DFT results

DFT-PBEsol gives YTeCl (P4/nmm) a min. optical phonon freq. at Γ (imag. as negative) of 78.75 cm⁻¹, a directionally averaged lattice thermal conductivity κ_L at 300 K of 3.884 W m⁻¹ K⁻¹, a κ_lat ⊥ c at 300 K of 4.399 W m⁻¹ K⁻¹, a lattice thermal conductivity κ_L along c at 300 K of 2.854 W m⁻¹ K⁻¹ and an average lattice thermal conductivity of the isotopically pure crystal at 300 K of 3.947 W m⁻¹ K⁻¹.
DFT-r2SCAN gives FePt2Ni (P4/mmm) ([001] axis strained uniaxially by -2.25%) a min. optical phonon freq. at Γ (imag. as negative) of 107.0 cm⁻¹.